Simulation summary

Compound & Space group & Case & Theory & Remark & Result \\
\hline
InGa5As4Sb2 & No. 156 & neutral As antisite on the Ga site (site 2 of 5), 36-site supercell, all Δμ = 0 relative to the elemental phases & GGA-PBEsol & doubtful & energy of formation 1.52 eV \\
W6IrAl intermetallic & No. 200 & Hg substitutional on Al, 1-in-4 replacement & DFT-LDA & - & density of states within about 0.4 eV of the Fermi energy 0.770 states/eV per atom \\
titanium hafnium niobium carbide (Ti2HfNb2C5) & No. 160 & neutral Hf vacancy, 40-site supercell, all Δμ = 0 relative to the elemental phases & PET-OMAD-S (machine-learned potential) & doubtful: the cell's symmetry or starting geometry may have kept it from a lower structure & energy of formation 7.84 eV \\
MgYHgTl intermetallic & No. 216 & - & SevenNet-0 (machine-learned potential) & - & E_form -0.37 eV atom⁻¹ \\
Sc6As5Se & No. 12 & (010) facet, 5.7-Å-thick slab & DFT-LDA & - & E_vac − EF 3.98 eV \\
Ca2MnBr6 & C2/m & sheet, 1 layer & optPBE-vdW & - & conduction band minimum below the vacuum level 4.56 eV \\
Heusler VCo2Ga & - & (110) facet, 6.0-Å-thick slab & GGA-PBEsol & - & surface energy σ 2.27 J m⁻² \\
rubidium platinum sulfide (Rb2Pt3S4) & No. 69 & neutral interstitial H, 36-site supercell, all Δμ = 0 relative to the elemental phases & r²SCAN+D3(BJ) & - & energy of formation 1.57 eV \\